[HSE06 on r²SCAN geometries] amorphous multicomponent oxide with In, Ga and Zn cations in a mole ratio of 3:2:1, O atom (neighbours Ga at 1.93 Å (which has 4 O), In at 2.18 Å (6 O), In at 2.26 Å (4 O), In at 2.27 Å (6 O); 2.56 Å from the defect) at an O vacancy (charge 0; the missing O was bonded to 2 In and 1 Ga; nearest metals In at 1.5 Å, In at 1.8 Å, Ga at 2.2 Å, In at 3.6 Å and Ga at 3.7 Å) (remark: such values missed their lab check; a learned potential made the glass; the structure isn't a minimum in HSE06): nuclear quadrupole coupling constant C_Q of ¹⁷O = -3.67 MHz, EFG asymmetry parameter η = 0.86
[LAK on r²SCAN geometries] a-InGaZnO₄, O atom (bonded to 1 In, 1 Ga and 2 Zn; 2.47 Å from the defect) at an O vacancy holding one H (charge -1; as H on metal; the missing O was bonded to 1 Ga and 3 Zn; nearest metals Zn at 1.6 Å, Zn at 1.8 Å, Ga at 1.9 Å, Zn at 2.0 Å and In at 3.4 Å) (remark: such values missed their lab check; a learned potential made the glass; metals trap two of the electrons, and in HSE06 such forms are almost never as stable as charge +1): nuclear quadrupole coupling constant C_Q of ¹⁷O = -2.19 MHz
[r2SCAN] amorphous multicomponent oxide with In, Ga and Zn cations in a mole ratio of 1:4:1, O atom (bonded to 3 Ga; 3.38 Å from the defect) at interstitial H (charge -1; as H on metal; nearest metals Ga at 1.7 Å, Zn at 1.9 Å, Ga at 2.5 Å, Ga at 2.6 Å and Ga at 3.2 Å) (remark: such values missed their lab check; a learned potential made the glass; usually not the lowest form at this charge): nuclear quadrupole coupling constant C_Q of ¹⁷O = 5.39 MHz, EFG asymmetry parameter η = 0.45
[HSE06 on r²SCAN geometries] amorphous multicomponent oxide with In, Ga and Zn cations in a mole ratio of 2:1:3, O atom (bonded to 1 In and 2 Zn at 1.90 to 2.08 Å), defect-free quenched configuration #6 (remark: such values missed their lab check; a learned potential made the glass; the sign means little, as η is near 1): nuclear quadrupole coupling constant C_Q of ¹⁷O = 3.33 MHz
[LAK on r²SCAN geometries] gallium zinc oxide (amorphous, 1 Ga per 1 Zn), O atom (bonded to 2 Ga and 1 Zn; 3.60 Å from the defect) at interstitial H (charge -1; as a hydroxyl; nearest metals Zn at 2.4 Å, Zn at 2.5 Å, Ga at 2.6 Å, Ga at 2.8 Å and Zn at 3.0 Å) (remark: such values missed their lab check; a learned potential made the glass; metals trap two of the electrons; includes a lasting rearrangement of the glass): nuclear quadrupole coupling constant C_Q of ¹⁷O = -4.04 MHz
[LAK on r²SCAN geometries] amorphous In-Ga oxide (In:Ga = 1:1), O atom (of a hydroxyl; neighbours Ga at 1.92 Å (which has 4 O), In at 2.14 Å (5 O); H at 1.007 Å; 1.01 Å from the defect) at interstitial H (charge -1; as a hydroxyl; nearest metals Ga at 2.3 Å, Ga at 2.5 Å, In at 2.5 Å, In at 3.2 Å and In at 3.2 Å) (remark: such values missed their lab check; a learned potential made the glass; metals trap two of the electrons, and in HSE06 such forms are almost never as stable as charge +1; includes a lasting rearrangement of the glass): nuclear quadrupole coupling constant C_Q of ¹⁷O = 5.28 MHz, EFG asymmetry parameter η = 0.83
[HSE06 on r²SCAN geometries] indium zinc oxide (amorphous, 5 In per 1 Zn), O atom (bonded to 3 In; 3.91 Å from the defect) (the lower in coupling of 2 such) at interstitial H (charge -1; as a hydroxyl; nearest metals In at 2.5 Å, In at 2.6 Å, In at 2.6 Å, In at 2.8 Å and In at 2.9 Å) (remark: such values missed their lab check; a learned potential made the glass; it may ionize in a larger cell; metals trap two of the electrons, and in HSE06 such forms are almost never as stable as charge +1): nuclear quadrupole coupling constant C_Q of ¹⁷O = 5.19 MHz
[HSE06 on r²SCAN geometries] indium gallium oxide (amorphous, 1 In per 2 Ga), O atom (bonded to 1 In and 2 Ga; to 1 In and 3 Ga without the defect; 2.82 Å from the defect) at interstitial H (charge -1; as a hydroxyl; nearest metals Ga at 2.4 Å, Ga at 2.5 Å, Ga at 2.8 Å, In at 2.9 Å and In at 3.2 Å) (remark: such values missed their lab check; a learned potential made the glass; metals trap two of the electrons, and in HSE06 such forms are almost never as stable as charge +1; includes a lasting rearrangement of the glass): nuclear quadrupole coupling constant C_Q of ¹⁷O = 4.23 MHz
[HSE06 on r²SCAN geometries] indium zinc oxide (amorphous, 1 In per 5 Zn), O atom (bonded to 2 In and 2 Zn at 1.98 to 2.20 Å), defect-free quenched configuration #3 (remark: such values missed their lab check; a learned potential made the glass; the sign means little, as η is near 1): nuclear quadrupole coupling constant C_Q of ¹⁷O = -2.98 MHz
[HSE06 on r²SCAN geometries] amorphous multicomponent oxide with In, Ga and Zn cations in a mole ratio of 4:2:3, O atom (bonded to 1 In, 1 Ga and 2 Zn; to 1 In, 1 Ga and 1 Zn without the defect; 2.94 Å from the defect) at an O vacancy with one H 2.2 Å away (charge -1; as H on metal; the missing O was bonded to 2 In and 2 Ga; the metals nearest to the vacant site are In at 1.5 Å, Zn at 1.7 Å, In at 2.3 Å, Ga at 2.8 Å and Ga at 3.7 Å) (remark: such values missed their lab check; a learned potential made the glass; metals trap two of the electrons, and in HSE06 such forms are almost never as stable as charge +1): nuclear quadrupole coupling constant C_Q of ¹⁷O = 3.49 MHz
[LAK on r²SCAN geometries] gallium zinc oxide (amorphous, 1 Ga per 5 Zn), O atom (bonded to 1 Ga and 3 Zn; 3.39 Å from the defect) at an O vacancy (charge +2; the missing O was bonded to 1 Ga and 3 Zn; nearest metals Zn at 2.3 Å, Zn at 2.4 Å, Zn at 2.5 Å, Ga at 3.1 Å and Zn at 3.4 Å) (remark: such values missed their lab check; a learned potential made the glass; includes a lasting rearrangement of the glass): nuclear quadrupole coupling constant C_Q of ¹⁷O = 1.62 MHz
[HSE06 on r²SCAN geometries] amorphous In-Zn oxide (In:Zn = 1:2), O atom (bonded to 1 In and 3 Zn; 2.74 Å from the defect) at an O vacancy (charge +2; the missing O was bonded to 2 In and 2 Zn; nearest metals In at 2.2 Å, Zn at 2.2 Å, In at 2.3 Å, Zn at 2.8 Å and Zn at 3.4 Å) (remark: such values missed their lab check; a learned potential made the glass; the sign means little, as η is near 1): nuclear quadrupole coupling constant C_Q of ¹⁷O = 1.95 MHz
[r2SCAN] amorphous multicomponent oxide with In, Ga and Zn cations in a mole ratio of 1:3:6, O atom (bonded to 1 Ga and 3 Zn; 3.66 Å from the defect) at interstitial H (charge -1; as H on metal; nearest metals In at 1.8 Å, Zn at 1.9 Å, Zn at 2.5 Å, Zn at 3.0 Å and Zn at 3.0 Å) (remark: such values missed their lab check; a learned potential made the glass; usually not the lowest form at this charge; the sign means little, as η is near 1): nuclear quadrupole coupling constant C_Q of ¹⁷O = -2.80 MHz, EFG asymmetry parameter η = 0.95
[HSE06 on r²SCAN geometries] amorphous Ga-Zn oxide (Ga:Zn = 5:1), O atom (bonded to 2 Ga and 1 Zn at 1.84 to 2.06 Å), defect-free, quenched sample 3 (remark: such values missed their lab check; a learned potential made the glass): nuclear quadrupole coupling constant C_Q of ¹⁷O = 5.25 MHz
[HSE06 on r²SCAN geometries] a-Ga₂O₃, O atom (bonded to 3 Ga at 1.86 to 1.98 Å), defect-free quenched configuration #5 (remark: such values missed their lab check; a learned potential made the glass): nuclear quadrupole coupling constant C_Q of ¹⁷O = 5.51 MHz
[r2SCAN] indium gallium oxide (amorphous, 3 In per 1 Ga), O atom (bonded to 3 In at 2.07 to 2.14 Å), defect-free quenched configuration #8 (remark: such values missed their lab check; a learned potential made the glass): nuclear quadrupole coupling constant C_Q of ¹⁷O = 4.04 MHz, EFG asymmetry parameter η = 0.37
[LAK on r²SCAN geometries] amorphous multicomponent oxide with In, Ga and Zn cations in a mole ratio of 1:2:1, O atom (bonded to 2 In and 1 Ga; 2.54 Å from the defect) at an O vacancy (charge +2; the missing O was bonded to 1 In and 2 Ga; nearest metals In at 2.4 Å, Ga at 2.4 Å, Zn at 2.7 Å, Zn at 2.8 Å and Zn at 3.0 Å) (remark: such values missed their lab check; a learned potential made the glass): nuclear quadrupole coupling constant C_Q of ¹⁷O = 5.73 MHz
[r2SCAN] amorphous multicomponent oxide with In, Ga and Zn cations in a mole ratio of 5:1:6, O atom (bonded to 1 In and 3 Zn; 3.56 Å from the defect) (the lower in coupling of 2 such) at interstitial H (charge -1; as a hydroxyl; nearest metals Zn at 2.3 Å, Zn at 2.6 Å, In at 2.7 Å, In at 2.9 Å and In at 2.9 Å) (remark: such values missed their lab check; a learned potential made the glass; it may ionize in a larger cell; metals trap two of the electrons, and in HSE06 such forms are almost never as stable as charge +1; includes a lasting rearrangement of the glass): nuclear quadrupole coupling constant C_Q of ¹⁷O = -1.90 MHz, EFG asymmetry parameter η = 0.57
[r2SCAN] amorphous In-Ga-Zn oxide (In:Ga:Zn = 2:3:1), O atom (bonded to 2 In and 2 Zn; 3.08 Å from the defect) at an O vacancy with one H 2.5 Å away (charge -1; as H on metal; the missing O was bonded to 2 Ga and 1 Zn; the metals nearest to the vacant site are Ga at 1.4 Å, Zn at 1.6 Å, Ga at 2.9 Å, Ga at 3.4 Å and Zn at 3.4 Å) (remark: such values missed their lab check; a learned potential made the glass; metals trap two of the electrons, and in HSE06 such forms are almost never as stable as charge +1; the sign means little, as η is near 1): nuclear quadrupole coupling constant C_Q of ¹⁷O = -1.47 MHz, EFG asymmetry parameter η = 0.91
[LAK on r²SCAN geometries] amorphous multicomponent oxide with In, Ga and Zn cations in a mole ratio of 2:1:1, O atom (bonded to 2 In and 2 Zn; 3.11 Å from the defect) at an O vacancy with one H 2.6 Å away (charge -1; as H on metal; the missing O was bonded to 2 In and 2 Zn; the metals nearest to the vacant site are Zn at 1.6 Å, In at 1.9 Å, In at 2.1 Å, Zn at 2.5 Å and Zn at 3.5 Å) (remark: such values missed their lab check; a learned potential made the glass; metals trap two of the electrons, and in HSE06 such forms are almost never as stable as charge +1): nuclear quadrupole coupling constant C_Q of ¹⁷O = -3.18 MHz
[HSE06 on r²SCAN geometries] gallium zinc oxide (amorphous, 1 Ga per 2 Zn), O atom (bonded to 1 Ga and 3 Zn; 2.83 Å from the defect) at interstitial H (charge -1; as H on metal; nearest metals Zn at 1.7 Å, Ga at 1.8 Å, Ga at 2.7 Å, Zn at 2.8 Å and Zn at 3.0 Å) (remark: such values missed their lab check; a learned potential made the glass; usually not the lowest form at this charge; includes a lasting rearrangement of the glass): nuclear quadrupole coupling constant C_Q of ¹⁷O = 1.83 MHz
[r2SCAN] indium zinc oxide (amorphous, 1 In per 1 Zn), O atom (bonded to 2 In and 2 Zn; to 1 In and 2 Zn without the defect; 3.47 Å from the defect) at an O vacancy (charge +2; the missing O was bonded to 2 In and 2 Zn; nearest metals In at 2.2 Å, Zn at 2.3 Å, Zn at 2.5 Å, In at 2.7 Å and Zn at 2.9 Å) (remark: such values missed their lab check; a learned potential made the glass; includes a lasting rearrangement of the glass): nuclear quadrupole coupling constant C_Q of ¹⁷O = -0.98 MHz, EFG asymmetry parameter η = 0.32
[LAK on r²SCAN geometries] amorphous Ga-Zn oxide (Ga:Zn = 2:1), O atom (bonded to 3 Ga; 3.95 Å from the defect) at an O vacancy holding two H (charge +2; as one H on metal and a hydroxyl; the missing O was bonded to 2 Ga and 1 Zn; nearest metals Zn at 1.7 Å, Ga at 1.8 Å, Ga at 3.1 Å, Ga at 3.3 Å and Ga at 3.3 Å) (remark: such values missed their lab check; a learned potential made the glass; includes a lasting rearrangement of the glass): nuclear quadrupole coupling constant C_Q of ¹⁷O = 4.91 MHz
[HSE06 on r²SCAN geometries] indium zinc oxide (amorphous, 1 In per 3 Zn), O atom (bonded to 1 In and 3 Zn; to 1 In and 4 Zn without the defect; 3.06 Å from the defect) at an O vacancy holding two H (charge +2; as one H on metal and a hydroxyl; the missing O was bonded to 1 In and 3 Zn; nearest metals In at 1.9 Å, Zn at 2.2 Å, Zn at 2.2 Å, Zn at 2.3 Å and In at 3.3 Å) (remark: such values missed their lab check; a learned potential made the glass): nuclear quadrupole coupling constant C_Q of ¹⁷O = 3.05 MHz
[LAK on r²SCAN geometries] amorphous multicomponent oxide with In, Ga and Zn cations in a mole ratio of 1:3:2, O atom (bonded to 2 Ga and 1 Zn; 2.49 Å from the defect) at an O vacancy (charge +2; the missing O was bonded to 2 Ga and 1 Zn; nearest metals Ga at 2.0 Å, Zn at 2.2 Å, Ga at 2.2 Å, Ga at 2.9 Å and Ga at 2.9 Å) (remark: such values missed their lab check; a learned potential made the glass; the sign means little, as η is near 1): nuclear quadrupole coupling constant C_Q of ¹⁷O = 4.72 MHz
[r2SCAN] indium gallium oxide (amorphous, 2 In per 1 Ga), O atom (bonded to 3 In and 1 Ga; 2.44 Å from the defect) at interstitial H (charge -1; as H on metal; nearest metals In at 1.9 Å, In at 1.9 Å, Ga at 2.6 Å, In at 3.2 Å and Ga at 3.3 Å) (remark: such values missed their lab check; a learned potential made the glass; usually not the lowest form at this charge; includes a lasting rearrangement of the glass): nuclear quadrupole coupling constant C_Q of ¹⁷O = 1.85 MHz, EFG asymmetry parameter η = 0.79
[r2SCAN] amorphous In-Zn oxide (In:Zn = 2:1), O atom (bonded to 4 In; 3.50 Å from the defect) at interstitial H (charge -1; as a hydroxyl; nearest metals In at 2.4 Å, In at 2.5 Å, In at 2.6 Å, Zn at 2.6 Å and In at 2.9 Å) (remark: such values missed their lab check; a learned potential made the glass; the structure isn't a minimum in HSE06; it may ionize in a larger cell; metals trap two of the electrons, and in HSE06 such forms are almost never as stable as charge +1; includes a lasting rearrangement of the glass): nuclear quadrupole coupling constant C_Q of ¹⁷O = -2.84 MHz, EFG asymmetry parameter η = 0.67
[HSE06 on r²SCAN geometries] amorphous multicomponent oxide with In, Ga and Zn cations in a mole ratio of 5:1:3, O atom (bonded to 2 In and 2 Zn; to 2 In and 3 Zn without the defect; 2.58 Å from the defect) at an O vacancy holding one H (charge -1; as H on metal; the missing O was bonded to 3 In and 1 Zn; nearest metals In at 2.0 Å, In at 2.0 Å, Zn at 2.3 Å, In at 2.5 Å and In at 3.7 Å) (remark: such values missed their lab check; a learned potential made the glass; it may ionize in a larger cell; metals trap two of the electrons, and in HSE06 such forms are almost never as stable as charge +1): nuclear quadrupole coupling constant C_Q of ¹⁷O = 2.09 MHz
[LAK on r²SCAN geometries] amorphous multicomponent oxide with In, Ga and Zn cations in a mole ratio of 3:1:1, O atom (bonded to 1 In, 1 Ga and 2 Zn; 3.01 Å from the defect) at an O vacancy holding one H (charge +1; as H on metal; the missing O was bonded to 3 In; nearest metals In at 2.0 Å, In at 2.1 Å, In at 2.3 Å, Zn at 2.8 Å and Ga at 3.3 Å) (remark: such values missed their lab check; a learned potential made the glass; includes a lasting rearrangement of the glass): nuclear quadrupole coupling constant C_Q of ¹⁷O = -2.06 MHz
[HSE06 on r²SCAN geometries] amorphous multicomponent oxide with In, Ga and Zn cations in a mole ratio of 2:1:2, O atom (bonded to 1 In and 2 Ga; 3.09 Å from the defect) at an O vacancy holding one H (charge +1; as H on metal; the missing O was bonded to 2 Ga and 1 Zn; nearest metals Ga at 1.7 Å, Zn at 2.1 Å, Ga at 2.8 Å, Zn at 2.9 Å and In at 3.4 Å) (remark: such values missed their lab check; a learned potential made the glass; includes a lasting rearrangement of the glass): nuclear quadrupole coupling constant C_Q of ¹⁷O = 5.63 MHz
[LAK on r²SCAN geometries] amorphous multicomponent oxide with In, Ga and Zn cations in a mole ratio of 1:1:4, O atom (bonded to 1 In, 1 Ga and 2 Zn; 3.22 Å from the defect) at an O vacancy holding one H (charge -1; as H on metal; the missing O was bonded to 1 In and 3 Zn; nearest metals Zn at 1.7 Å, Zn at 1.9 Å, Zn at 2.0 Å, In at 2.4 Å and Zn at 3.6 Å) (remark: such values missed their lab check; a learned potential made the glass; it may ionize in a larger cell; metals trap two of the electrons, and in HSE06 such forms are almost never as stable as charge +1; includes a lasting rearrangement of the glass): nuclear quadrupole coupling constant C_Q of ¹⁷O = 2.79 MHz